Simulation summary

Calculations on Hf36CuSi17C18 in P-6m2 with r2SCAN meta-GGA yield a magnetic moment per atom of 0.00 Bohr magnetons per atom.
With r²SCAN+rVV10, we obtain for Fe1 La2 N3 in Immm, #71 a calculated density of 7.03 g cm⁻³, an E_compound − E_competing phases of -19 meV per atom and a cohesive energy per atom of 5.88 eV/atom.
Calculations on Mn1 Sb1 Zn1 in P2₁/m, #11 with r2SCAN meta-GGA yield a bulk elastic modulus of 58 GPa.
Calculations on Cd1 La1 Mg11 in C2/m, #12 with r2SCAN meta-GGA yield an enthalpy of formation of -0.10 eV/atom.